{"formula": "Nb2ZrHfN4", "sg": "C2/m", "case": "fluorine atom occupying a nitrogen lattice site (next to 2 Hf, 3 Nb and 1 Zr), doped with 6.25% fluorine", "xc": "PBEsol", "average DOS within approximately ±0.4 eV of the Fermi level [states/eV per atom]": 0.300}
{"formula": "MoZrN", "sg": "P4/nmm", "xc": "optB88-vdW", "average DOS within approximately ±0.2 eV of the Fermi level [states/eV per atom]": 0.434}
{"formula": "Sn2Pb2Se3Te", "sg": "Pmmm", "case": "bismuth atom occupying a tin lattice site, site fraction 1/8", "xc": "HSE06", "theoretical gap between the highest occupied and lowest unoccupied levels [eV]": 0.000}
{"formula": "Al3Ga4MgBa2", "sg": "C222", "case": "indium atom occupying a gallium lattice site (site 3 of 3), site fraction 1/12", "xc": "HSE06", "energy of substitution [eV]": 0.18}
{"formula": "PtCoF6", "sg": "R-3", "case": "(10-10) facet, thickness t = 4.3 Å", "xc": "HSE06", "remark": "doubtful", "WF [eV]": 8.05}
{"formula": "PuO", "sg": "R-3m", "case": "neutral Pu vacancy, 28-atom cell", "xc": "r2SCAN", "remark": "doubtful", "average DOS within approximately ±0.4 eV of the Fermi level [states/eV per atom]": 0.756, "degree of spin polarisation around E_F [%]": -4.51}
{"formula": "RhTeBr", "sg": "P3m1", "case": "sheet, 3 layers", "xc": "r2SCAN+D3(BJ)", "remark": "doubtful", "WF [eV]": 3.96}
{"formula": "ordered Ga0.75Al0.25Sb", "sg": "C222_1", "xc": "LDA", "theoretical gap between the highest occupied and lowest unoccupied levels [eV]": 0.178}
{"formula": "Mg3La2Zn3", "sg": "R3m", "case": "neutral La-on-Mg antisite (next to 4 La, 4 Mg and 6 Zn), 32-atom cell, from the pure elements", "xc": "HSE06", "remark": "doubtful: it includes the strain energy of another functional's geometry", "formation energy [eV]": 1.33}
{"formula": "NbAuS3", "sg": "Cmcm", "case": "neutral hydrogen interstitial defect, periodic cell with 30 atoms", "xc": "OFR2", "average DOS within approximately ±0.4 eV of the Fermi level [states/eV per atom]": 0.181}
{"formula": "Ga3InCo8Fe4", "sg": "Pm-3m", "xc": "LDA", "remark": "doubtful: it includes the strain energy of another functional's geometry", "enthalpy of mixing ΔH_mix from the Fm-3m end members FeCo2Ga and FeCo2In [meV per atom]": 8.803}
{"formula": "Zn2Rh2Ba", "sg": "I4/mmm", "case": "lanthanum atom occupying a barium lattice site, site fraction 1/5", "xc": "HSE03", "average DOS within approximately ±0.4 eV of the Fermi level [states/eV per atom]": 0.249}